Simulation summary

1. SnNi2 (#227): HSE VRH shear modulus G 41.52 GPa, Young's modulus (Voigt–Reuss–Hill average) 114.0 GPa, stiffness matrix element C11 175.4 GPa, stiffness matrix element C12 136.4 GPa, stiffness matrix element C44 68.44 GPa, polycrystalline Poisson's ratio ν (Hill average) 0.373
2. SrTiF5 (C2/c): SevenNet-0+D3(BJ) (machine-learned potential) VRH shear modulus G 19.42 GPa, Young's modulus (Voigt–Reuss–Hill average) 52.42 GPa, max. Γ phonon freq. (computed cell) 553.5 1/cm, polycrystalline Poisson's ratio ν (Hill average) 0.350, speed of sound (longitudinal, polycrystalline) 5.046 km s⁻¹, transverse wave speed c_T in a polycrystalline solid 2.425 km s⁻¹
3. Ta2MoSi6 (C222): PET-OMAD-S (machine-learned potential) VRH shear modulus G 125.4 GPa, Young's modulus (Voigt–Reuss–Hill average) 306.6 GPa, polycrystalline Poisson's ratio ν (Hill average) 0.223, speed of sound (longitudinal, polycrystalline) 6.515 km s⁻¹, transverse wave speed c_T in a polycrystalline solid 3.892 km s⁻¹, θ_D from the mean sound velocity 532.6 K
4. chalcopyrite InAuTe2: GGA-PBEsol VRH shear modulus G 15.93 GPa, Young's modulus (Voigt–Reuss–Hill average) 43.23 GPa, stiffness matrix element C11 63.02 GPa, stiffness matrix element C12 43.98 GPa, stiffness matrix element C13 44.16 GPa, stiffness matrix element C33 62.60 GPa
5. CdAlInO4 (Imma): HSE VRH shear modulus G 65.27 GPa, Young's modulus (Voigt–Reuss–Hill average) 172.9 GPa, max. Γ phonon freq. (computed cell) 679.6 1/cm, ΔE_mix vs. Fd-3m CdAl2O4 and Fd-3m CdIn2O4 36.74 meV per atom, polycrystalline Poisson's ratio ν (Hill average) 0.324, speed of sound (longitudinal, polycrystalline) 6.331 km s⁻¹
6. IrPd3In4 (P4/mmm): MACE-MPA-0 (machine-learned potential) (remark: doubtful: it relaxed to a cell whose proportions differ from the given one's by over 8%) VRH shear modulus G 23.89 GPa, Young's modulus (Voigt–Reuss–Hill average) 67.23 GPa, stiffness matrix element C11 134.5 GPa, stiffness matrix element C12 111.4 GPa, stiffness matrix element C13 117.2 GPa, stiffness matrix element C33 125.0 GPa
7. La4TeSe3S2 (#6): HSE06+D3(BJ) VRH shear modulus G 14.95 GPa, Young's modulus (Voigt–Reuss–Hill average) 39.38 GPa, max. Γ phonon freq. (computed cell) 231.4 1/cm, ΔE_mix vs. R-3m La2Te2S and R-3m La2Se2S 3.885 meV per atom, polycrystalline Poisson's ratio ν (Hill average) 0.317
8. Fe4Mo (#87): MACE-MPA-0 (machine-learned potential) VRH shear modulus G 73.68 GPa, Young's modulus (Voigt–Reuss–Hill average) 196.5 GPa, stiffness matrix element C11 284.9 GPa, stiffness matrix element C12 118.2 GPa, stiffness matrix element C13 175.0 GPa, stiffness matrix element C33 266.1 GPa
9. Au2RuAg (#119): SevenNet-0 (machine-learned potential) (remark: doubtful: it relaxed to a cell whose proportions differ from the given one's by over 8%) VRH shear modulus G 22.17 GPa, Young's modulus (Voigt–Reuss–Hill average) 63.13 GPa, stiffness matrix element C11 150.7 GPa, stiffness matrix element C12 141.1 GPa, stiffness matrix element C13 124.9 GPa, stiffness matrix element C33 155.3 GPa
10. ZnHg4SSeTe3 (Cm): MACE-MPA-0 (machine-learned potential) VRH shear modulus G 13.67 GPa, Young's modulus (Voigt–Reuss–Hill average) 36.40 GPa, polycrystalline Poisson's ratio ν (Hill average) 0.331, speed of sound (longitudinal, polycrystalline) 2.763 km s⁻¹, transverse wave speed c_T in a polycrystalline solid 1.389 km s⁻¹, θ_D from the mean sound velocity 146.2 K
11. TiCuP2 (#129): MACE-MPA-0 (machine-learned potential) VRH shear modulus G 63.48 GPa, Young's modulus (Voigt–Reuss–Hill average) 164.8 GPa, stiffness matrix element C11 181.7 GPa, stiffness matrix element C12 113.5 GPa, stiffness matrix element C13 94.30 GPa, stiffness matrix element C33 264.4 GPa
12. NbBaNO2 (#99): r²SCAN VRH shear modulus G 68.19 GPa, Young's modulus (Voigt–Reuss–Hill average) 168.8 GPa, stiffness matrix element C11 293.8 GPa, stiffness matrix element C12 109.0 GPa, stiffness matrix element C13 82.56 GPa
13. HfTaNb7 (Cm): PET-OMat-S (machine-learned potential) VRH shear modulus G 19.32 GPa, Young's modulus (Voigt–Reuss–Hill average) 55.66 GPa, max. Γ phonon freq. (computed cell) 181.8 1/cm, ΔE_mix vs. C2/m Ta2Nb7 and C2/m Hf2Nb7 4.764 meV per atom, polycrystalline Poisson's ratio ν (Hill average) 0.441, speed of sound (longitudinal, polycrystalline) 4.267 km s⁻¹
14. Al4Mo2Y (#139): MACE-MPA-0 (machine-learned potential) VRH shear modulus G 68.41 GPa, Young's modulus (Voigt–Reuss–Hill average) 174.3 GPa, stiffness matrix element C11 193.9 GPa, stiffness matrix element C12 97.52 GPa, stiffness matrix element C13 68.97 GPa, stiffness matrix element C33 308.7 GPa
15. HfSc2Au (P4/mmm): PET-OMat-S (machine-learned potential) VRH shear modulus G 36.26 GPa, Young's modulus (Voigt–Reuss–Hill average) 94.83 GPa, stiffness matrix element C11 129.1 GPa, stiffness matrix element C12 53.29 GPa, stiffness matrix element C13 70.30 GPa, stiffness matrix element C33 96.42 GPa
16. In3V2HfTi6 (#65): PET-OMat-S (machine-learned potential) VRH shear modulus G 35.24 GPa, Young's modulus (Voigt–Reuss–Hill average) 94.56 GPa, polycrystalline Poisson's ratio ν (Hill average) 0.342, speed of sound (longitudinal, polycrystalline) 4.590 km s⁻¹, transverse wave speed c_T in a polycrystalline solid 2.251 km s⁻¹, θ_D from the mean sound velocity 286.4 K
17. Ir7Mn (#225): SevenNet-0 (machine-learned potential) (remark: not the ground state) VRH shear modulus G 69.25 GPa, Young's modulus (Voigt–Reuss–Hill average) 194.1 GPa, stiffness matrix element C11 387.9 GPa, stiffness matrix element C12 297.4 GPa, stiffness matrix element C44 92.06 GPa, polycrystalline Poisson's ratio ν (Hill average) 0.401
18. SnZrCl6 (R-3): PET-OMAD-S (machine-learned potential) VRH shear modulus G 10.12 GPa, Young's modulus (Voigt–Reuss–Hill average) 24.52 GPa, stiffness matrix element C11 26.24 GPa, stiffness matrix element C12 2.93 GPa, stiffness matrix element C13 10.67 GPa, stiffness matrix element C33 29.19 GPa
19. Ru2Zn3Y (#65): PET-OMat-S (machine-learned potential) VRH shear modulus G 39.81 GPa, Young's modulus (Voigt–Reuss–Hill average) 107.3 GPa, polycrystalline Poisson's ratio ν (Hill average) 0.348, speed of sound (longitudinal, polycrystalline) 4.630 km s⁻¹, transverse wave speed c_T in a polycrystalline solid 2.237 km s⁻¹, θ_D from the mean sound velocity 291.4 K
20. RbBe4As3 (P4/mmm): PET-MAD-S 1.6 (machine-learned potential) VRH shear modulus G 38.54 GPa, Young's modulus (Voigt–Reuss–Hill average) 92.23 GPa, stiffness matrix element C11 140.1 GPa, stiffness matrix element C12 5.16 GPa, stiffness matrix element C13 21.32 GPa, stiffness matrix element C33 86.22 GPa
21. AgScSnO4 (I-4): SevenNet-l3i5 (machine-learned potential) VRH shear modulus G 10.95 GPa, Young's modulus (Voigt–Reuss–Hill average) 30.37 GPa, stiffness matrix element C11 50.09 GPa, stiffness matrix element C12 36.53 GPa, stiffness matrix element C13 45.09 GPa, stiffness matrix element C33 66.03 GPa
22. Eu2PdPtGe6 (Amm2): MACE-MPA-0 (machine-learned potential) VRH shear modulus G 32.77 GPa, Young's modulus (Voigt–Reuss–Hill average) 85.69 GPa, polycrystalline Poisson's ratio ν (Hill average) 0.307, speed of sound (longitudinal, polycrystalline) 3.762 km s⁻¹, transverse wave speed c_T in a polycrystalline solid 1.984 km s⁻¹, θ_D from the mean sound velocity 240.2 K
23. Cd4TeSe3 (#215): PET-OMAD-S (machine-learned potential) VRH shear modulus G 14.20 GPa, Young's modulus (Voigt–Reuss–Hill average) 38.73 GPa, max. Γ phonon freq. (computed cell) 176.5 1/cm, ΔE_mix vs. F-43m CdTe and F-43m CdSe 10.82 meV per atom, polycrystalline Poisson's ratio ν (Hill average) 0.364, speed of sound (longitudinal, polycrystalline) 3.412 km s⁻¹
24. Sn4Pb2Te3Se3 (#12): PET-OMAD-S (machine-learned potential) VRH shear modulus G 20.27 GPa, Young's modulus (Voigt–Reuss–Hill average) 52.76 GPa, max. Γ phonon freq. (computed cell) 131.6 1/cm, ΔE_mix vs. Immm PbSn2Te3 and Immm PbSn2Se3 11.55 meV per atom, polycrystalline Poisson's ratio ν (Hill average) 0.301, speed of sound (longitudinal, polycrystalline) 3.169 km s⁻¹
25. Zr4Te3Se (C2): GGA-PBEsol VRH shear modulus G 60.17 GPa, Young's modulus (Voigt–Reuss–Hill average) 153.1 GPa, polycrystalline Poisson's ratio ν (Hill average) 0.272, speed of sound (longitudinal, polycrystalline) 5.017 km s⁻¹, transverse wave speed c_T in a polycrystalline solid 2.807 km s⁻¹, θ_D from the mean sound velocity 329.7 K
26. Cu2MoMg (#123): PET-OMAD-S (machine-learned potential) VRH shear modulus G 52.32 GPa, Young's modulus (Voigt–Reuss–Hill average) 138.8 GPa, stiffness matrix element C11 199.4 GPa, stiffness matrix element C12 85.07 GPa, stiffness matrix element C13 120.5 GPa, stiffness matrix element C33 153.3 GPa
27. Co2IrNb (#123): PET-OMat-S (machine-learned potential) VRH shear modulus G 141.1 GPa, Young's modulus (Voigt–Reuss–Hill average) 354.8 GPa, stiffness matrix element C11 384.4 GPa, stiffness matrix element C12 210.6 GPa, stiffness matrix element C13 160.3 GPa, stiffness matrix element C33 366.8 GPa
28. La4Sb3As (#221): GGA-PBEsol VRH shear modulus G 33.08 GPa, Young's modulus (Voigt–Reuss–Hill average) 83.81 GPa, max. Γ phonon freq. (computed cell) 148.9 1/cm, ΔE_mix vs. Fm-3m LaSb and Fm-3m LaAs 33.10 meV per atom, polycrystalline Poisson's ratio ν (Hill average) 0.267, speed of sound (longitudinal, polycrystalline) 4.034 km s⁻¹
29. InB4NP4 (R3m): GFN1-xTB (tight binding) VRH shear modulus G 84.72 GPa, Young's modulus (Voigt–Reuss–Hill average) 211.0 GPa, stiffness matrix element C11 277.4 GPa, stiffness matrix element C12 76.51 GPa, stiffness matrix element C13 62.59 GPa, stiffness matrix element C33 282.9 GPa
30. Cs2CaMgBi2 (P-4m2): PET-MAD-S 1.6 (machine-learned potential) VRH shear modulus G 10.65 GPa, Young's modulus (Voigt–Reuss–Hill average) 26.10 GPa, stiffness matrix element C11 35.47 GPa, stiffness matrix element C12 5.55 GPa, stiffness matrix element C13 9.32 GPa, stiffness matrix element C33 24.00 GPa
31. VMgCaI6 (#149): PET-OMat-S+D3(BJ) (machine-learned potential) VRH shear modulus G 8.35 GPa, Young's modulus (Voigt–Reuss–Hill average) 21.45 GPa, max. Γ phonon freq. (computed cell) 231.6 1/cm, ΔE_mix vs. P-31m Mg2VI6 and P-31m Ca2VI6 3.824 meV per atom, polycrystalline Poisson's ratio ν (Hill average) 0.284
32. La2Ba2O5 (#12): MACE-MPA-0 (machine-learned potential) VRH shear modulus G 30.20 GPa, Young's modulus (Voigt–Reuss–Hill average) 81.15 GPa, polycrystalline Poisson's ratio ν (Hill average) 0.343, speed of sound (longitudinal, polycrystalline) 4.665 km s⁻¹, transverse wave speed c_T in a polycrystalline solid 2.278 km s⁻¹, θ_D from the mean sound velocity 280.5 K